| Formula | Symmetry | Method | zz component of the Th electric-field-gradient tensor in its principal axis system [×10²¹ V/m²] | η of the EFG at Th | Th NQCC (absolute value) [MHz] | Th NQR frequency ν_NQR (highest line) [MHz] | zz component of the Sn electric-field-gradient tensor in its principal axis system [×10²¹ V/m²] | η of the EFG at Sn |
|---|---|---|---|---|---|---|---|---|
| Li2ThSnSe4 | P2/m, No. 10 | r2SCAN+rVV10 | -12.8 | 0.82 | 962 | 262 | 2.46 | 0.40 |